At the SevenNet-0 (machine-learned potential) level, intermetallic NbCo<sub>2</sub>Pt [Fm-3m, #225] (remark: doubtful: the cell is unstable against strain in DFT) shows a second-order elastic constant C<sub>11</sub> of 110.7 GPa, a second-order elastic constant C<sub>12</sub> of 221.4 GPa and a second-order elastic constant C<sub>44</sub> of -8.61 GPa.
According to PET-OMat-S (machine-learned potential), intermetallic Sr<sub>2</sub>NiAl [R3m, #160] has a second-order elastic constant C<sub>11</sub> of 35.51 GPa, a second-order elastic constant C<sub>12</sub> of 17.80 GPa, a second-order elastic constant C<sub>13</sub> of -13.16 GPa, a second-order elastic constant C<sub>33</sub> of -49.02 GPa and a second-order elastic constant C<sub>44</sub> of -26.61 GPa.
According to PBEsol, CuScTe2 [R3m] (remark: doubtful: the cell is unstable against strain in DFT) has a second-order elastic constant C<sub>11</sub> of 61.69 GPa, a second-order elastic constant C<sub>12</sub> of 49.71 GPa, a second-order elastic constant C<sub>13</sub> of 32.10 GPa, a second-order elastic constant C<sub>33</sub> of 72.51 GPa and a second-order elastic constant C<sub>44</sub> of -28.37 GPa.
At the PET-OMat-S (machine-learned potential) level, intermetallic AuAgAl<sub>2</sub> [P4/mmm, #123] shows a second-order elastic constant C<sub>11</sub> of 84.13 GPa, a second-order elastic constant C<sub>12</sub> of 84.97 GPa, a second-order elastic constant C<sub>13</sub> of 79.82 GPa, a second-order elastic constant C<sub>33</sub> of 210.1 GPa and a second-order elastic constant C<sub>44</sub> of 29.03 GPa.
At the PET-OMAD-S (machine-learned potential) level, intermetallic PtAgIn<sub>6</sub> [P-6m2, #187] shows a second-order elastic constant C<sub>11</sub> of 13.27 GPa, a second-order elastic constant C<sub>12</sub> of 72.29 GPa, a second-order elastic constant C<sub>13</sub> of 62.76 GPa, a second-order elastic constant C<sub>33</sub> of 109.8 GPa and a second-order elastic constant C<sub>44</sub> of -1.86 GPa.
At the PBEsol level, titanium niobium molybdenum silicide (TiNbMoSi<sub>5</sub>) [P4/mmm, #123] (remark: doubtful: the cell is unstable against strain in DFT) shows a second-order elastic constant C<sub>11</sub> of 124.7 GPa, a second-order elastic constant C<sub>12</sub> of 186.7 GPa, a second-order elastic constant C<sub>13</sub> of 131.4 GPa, a second-order elastic constant C<sub>33</sub> of 217.5 GPa and a second-order elastic constant C<sub>44</sub> of 37.78 GPa.
At the PET-MAD-S 1.6 (machine-learned potential) level, CaSnN2 [P4/nmm] (remark: doubtful: the cell is unstable against strain in DFT) shows a second-order elastic constant C<sub>11</sub> of 106.5 GPa, a second-order elastic constant C<sub>12</sub> of 174.5 GPa, a second-order elastic constant C<sub>13</sub> of 64.27 GPa, a second-order elastic constant C<sub>33</sub> of 229.4 GPa and a second-order elastic constant C<sub>44</sub> of 47.71 GPa.
According to PET-OMat-S (machine-learned potential), intermetallic MnRhPtSn [F-43m, #216] (remark: doubtful: the cell is unstable against strain in DFT) has a second-order elastic constant C<sub>11</sub> of 76.65 GPa, a second-order elastic constant C<sub>12</sub> of 194.2 GPa and a second-order elastic constant C<sub>44</sub> of 73.60 GPa.
According to PET-OMAD-S (machine-learned potential), SnSiAs2 [I-42d] (remark: doubtful: the cell is unstable against strain in DFT) has a second-order elastic constant C<sub>11</sub> of 97.41 GPa, a second-order elastic constant C<sub>12</sub> of 61.69 GPa, a second-order elastic constant C<sub>13</sub> of 32.16 GPa, a second-order elastic constant C<sub>33</sub> of 33.39 GPa and a second-order elastic constant C<sub>44</sub> of 13.40 GPa.
At the SevenNet-l3i5 (machine-learned potential) level, copper indium antimonide (CuInSb) [P3m1, #156] shows a second-order elastic constant C<sub>11</sub> of 44.83 GPa, a second-order elastic constant C<sub>12</sub> of 31.85 GPa, a second-order elastic constant C<sub>13</sub> of 34.86 GPa, a second-order elastic constant C<sub>33</sub> of 62.29 GPa and a second-order elastic constant C<sub>44</sub> of -5.92 GPa.
According to PET-OMAD-S (machine-learned potential), NbSi5C6 [P3m1] has a second-order elastic constant C<sub>11</sub> of 394.6 GPa, a second-order elastic constant C<sub>12</sub> of 90.42 GPa, a second-order elastic constant C<sub>13</sub> of 112.0 GPa, a second-order elastic constant C<sub>33</sub> of 438.3 GPa and a second-order elastic constant C<sub>44</sub> of -63.40 GPa.
At the PET-MAD-S 1.6 (machine-learned potential) level, zirconium titanium niobium silicide (ZrTiNb<sub>2</sub>Si<sub>2</sub>) [P4mm, #99] shows a second-order elastic constant C<sub>11</sub> of 150.4 GPa, a second-order elastic constant C<sub>12</sub> of 181.2 GPa, a second-order elastic constant C<sub>13</sub> of 72.98 GPa, a second-order elastic constant C<sub>33</sub> of 309.2 GPa and a second-order elastic constant C<sub>44</sub> of 66.22 GPa.
According to SevenNet-l3i5 (machine-learned potential), LaNiAl3 [I-4m2] (remark: doubtful: the cell is unstable against strain in DFT) has a second-order elastic constant C<sub>11</sub> of 118.1 GPa, a second-order elastic constant C<sub>12</sub> of 58.66 GPa, a second-order elastic constant C<sub>13</sub> of 72.10 GPa, a second-order elastic constant C<sub>33</sub> of 112.5 GPa and a second-order elastic constant C<sub>44</sub> of -0.94 GPa.
According to PET-OMAD-S (machine-learned potential), intermetallic NbPt<sub>2</sub> [I4/mmm, #139] has a second-order elastic constant C<sub>11</sub> of 268.6 GPa, a second-order elastic constant C<sub>12</sub> of 274.2 GPa, a second-order elastic constant C<sub>13</sub> of 159.5 GPa, a second-order elastic constant C<sub>33</sub> of 448.8 GPa and a second-order elastic constant C<sub>44</sub> of 94.69 GPa.
At the SevenNet-l3i5 (machine-learned potential) level, GeTl<sub>2</sub>Se<sub>2</sub>O<sub>8</sub> [R-3m, #166] shows a second-order elastic constant C<sub>11</sub> of 36.26 GPa, a second-order elastic constant C<sub>12</sub> of 43.44 GPa, a second-order elastic constant C<sub>13</sub> of 9.24 GPa, a second-order elastic constant C<sub>33</sub> of 21.60 GPa and a second-order elastic constant C<sub>44</sub> of -8.25 GPa.
According to HSE06, intermetallic YZrInAl [P4mm, #99] (remark: doubtful: the cell is unstable against strain in DFT) has a second-order elastic constant C<sub>11</sub> of 57.22 GPa, a second-order elastic constant C<sub>12</sub> of 116.3 GPa, a second-order elastic constant C<sub>13</sub> of 62.28 GPa, a second-order elastic constant C<sub>33</sub> of 113.2 GPa and a second-order elastic constant C<sub>44</sub> of 53.08 GPa.
At the LDA level, RbCl<sub>2</sub>F [P4/mmm, #123] shows a second-order elastic constant C<sub>11</sub> of 38.49 GPa, a second-order elastic constant C<sub>12</sub> of 21.59 GPa, a second-order elastic constant C<sub>13</sub> of 7.84 GPa, a second-order elastic constant C<sub>33</sub> of 124.3 GPa and a second-order elastic constant C<sub>44</sub> of -0.86 GPa.
At the PET-OMat-S (machine-learned potential) level, LaPtAu2 [I4/mmm] shows a second-order elastic constant C<sub>11</sub> of 106.1 GPa, a second-order elastic constant C<sub>12</sub> of 102.2 GPa, a second-order elastic constant C<sub>13</sub> of 84.26 GPa, a second-order elastic constant C<sub>33</sub> of 121.8 GPa and a second-order elastic constant C<sub>44</sub> of 15.63 GPa.
According to PET-OMat-S (machine-learned potential), intermetallic Sr<sub>2</sub>PdZn [R3m, #160] has a second-order elastic constant C<sub>11</sub> of 49.80 GPa, a second-order elastic constant C<sub>12</sub> of 22.05 GPa, a second-order elastic constant C<sub>13</sub> of -0.31 GPa, a second-order elastic constant C<sub>33</sub> of 1.08 GPa and a second-order elastic constant C<sub>44</sub> of 0.05 GPa.
According to PET-OMat-S (machine-learned potential), indium copper antimonide (InCu<sub>2</sub>Sb) [R-3m, #166] has a second-order elastic constant C<sub>11</sub> of 92.20 GPa, a second-order elastic constant C<sub>12</sub> of 52.79 GPa, a second-order elastic constant C<sub>13</sub> of 47.22 GPa, a second-order elastic constant C<sub>33</sub> of 76.55 GPa and a second-order elastic constant C<sub>44</sub> of 5.92 GPa.
According to PBEsol, yttrium aluminum arsenide (YAlAs<sub>2</sub>) [P3m1, #156] (remark: doubtful: the cell is unstable against strain in DFT) has a second-order elastic constant C<sub>11</sub> of 74.00 GPa, a second-order elastic constant C<sub>12</sub> of 38.54 GPa, a second-order elastic constant C<sub>13</sub> of 45.36 GPa, a second-order elastic constant C<sub>33</sub> of 95.68 GPa and a second-order elastic constant C<sub>44</sub> of -5.42 GPa.
According to PET-MAD-S 1.6 (machine-learned potential), Fr2BaCl4 [I4/mmm] has a second-order elastic constant C<sub>11</sub> of 33.39 GPa, a second-order elastic constant C<sub>12</sub> of 2.56 GPa, a second-order elastic constant C<sub>13</sub> of 3.47 GPa, a second-order elastic constant C<sub>33</sub> of 19.93 GPa and a second-order elastic constant C<sub>44</sub> of -23.57 GPa.
At the MACE-MPA-0 (machine-learned potential) level, yttrium lutetium bismuth oxide (YLuBiO<sub>2</sub>) [I4mm, #107] shows a second-order elastic constant C<sub>11</sub> of 91.78 GPa, a second-order elastic constant C<sub>12</sub> of 54.18 GPa, a second-order elastic constant C<sub>13</sub> of 24.26 GPa, a second-order elastic constant C<sub>33</sub> of 88.14 GPa and a second-order elastic constant C<sub>44</sub> of -15.20 GPa.
According to PBEsol, CsBrF<sub>2</sub> [P6<sub>3</sub>/mmc, #194] has a second-order elastic constant C<sub>11</sub> of 19.55 GPa, a second-order elastic constant C<sub>12</sub> of 11.73 GPa, a second-order elastic constant C<sub>13</sub> of 11.06 GPa, a second-order elastic constant C<sub>33</sub> of 15.35 GPa and a second-order elastic constant C<sub>44</sub> of -0.87 GPa.
At the PET-MAD-S 1.6 (machine-learned potential) level, LiBrF2 [R-3m] (remark: doubtful: the cell is unstable against strain in DFT) shows a second-order elastic constant C<sub>11</sub> of 40.79 GPa, a second-order elastic constant C<sub>12</sub> of 23.20 GPa, a second-order elastic constant C<sub>13</sub> of 20.80 GPa, a second-order elastic constant C<sub>33</sub> of 139.8 GPa and a second-order elastic constant C<sub>44</sub> of -14.11 GPa.
According to PET-OMAD-S (machine-learned potential), zirconium tantalum silicide (ZrTaSi) [P4/nmm, #129] has a second-order elastic constant C<sub>11</sub> of 176.7 GPa, a second-order elastic constant C<sub>12</sub> of 184.5 GPa, a second-order elastic constant C<sub>13</sub> of 86.44 GPa, a second-order elastic constant C<sub>33</sub> of 302.4 GPa and a second-order elastic constant C<sub>44</sub> of 81.05 GPa.
At the PBEsol level, sodium zinc oxide (Na<sub>2</sub>ZnO<sub>2</sub>) [R-3m, #166] (remark: doubtful: the cell is unstable against strain in DFT) shows a second-order elastic constant C<sub>11</sub> of 24.07 GPa, a second-order elastic constant C<sub>12</sub> of 86.34 GPa, a second-order elastic constant C<sub>13</sub> of 8.74 GPa, a second-order elastic constant C<sub>33</sub> of 8.28 GPa and a second-order elastic constant C<sub>44</sub> of 0.45 GPa.
According to CHGNet 0.3.0 (machine-learned potential), sodium nickel oxide (Na<sub>2</sub>NiO<sub>2</sub>) [P-3m1, #164] (remark: doubtful: it relaxed to a cell whose proportions differ from the given one's by over 8%) has a second-order elastic constant C<sub>11</sub> of 83.07 GPa, a second-order elastic constant C<sub>12</sub> of 31.06 GPa, a second-order elastic constant C<sub>13</sub> of 2.06 GPa, a second-order elastic constant C<sub>33</sub> of -6.69 GPa and a second-order elastic constant C<sub>44</sub> of -4.77 GPa.
At the HSE06 level, SnSiP<sub>2</sub> [I-42d, #122] (remark: doubtful: the cell is unstable against strain in DFT) shows a second-order elastic constant C<sub>11</sub> of 121.9 GPa, a second-order elastic constant C<sub>12</sub> of 69.94 GPa, a second-order elastic constant C<sub>13</sub> of 39.97 GPa, a second-order elastic constant C<sub>33</sub> of 49.71 GPa and a second-order elastic constant C<sub>44</sub> of 26.94 GPa.
According to AM05, K2NaNbO8 [I-42m] has a second-order elastic constant C<sub>11</sub> of 88.30 GPa, a second-order elastic constant C<sub>12</sub> of 18.98 GPa, a second-order elastic constant C<sub>13</sub> of 20.90 GPa, a second-order elastic constant C<sub>33</sub> of 38.05 GPa and a second-order elastic constant C<sub>44</sub> of 7.16 GPa.
At the PET-OMAD-S (machine-learned potential) level, lanthanum platinum iridium phosphide (LaPtIrP<sub>2</sub>) [I-4m2, #119] (remark: doubtful: it relaxed to a cell whose proportions differ from the given one's by over 8%) shows a second-order elastic constant C<sub>11</sub> of 125.3 GPa, a second-order elastic constant C<sub>12</sub> of 198.2 GPa, a second-order elastic constant C<sub>13</sub> of 124.9 GPa, a second-order elastic constant C<sub>33</sub> of 217.1 GPa and a second-order elastic constant C<sub>44</sub> of 51.51 GPa.
According to MACE-MPA-0 (machine-learned potential), Au<sub>6</sub>TeO<sub>6</sub> [R-3, #148] has a second-order elastic constant C<sub>11</sub> of 81.34 GPa, a second-order elastic constant C<sub>12</sub> of 32.74 GPa, a second-order elastic constant C<sub>13</sub> of 43.50 GPa, a second-order elastic constant C<sub>33</sub> of 69.61 GPa and a second-order elastic constant C<sub>44</sub> of 10.50 GPa.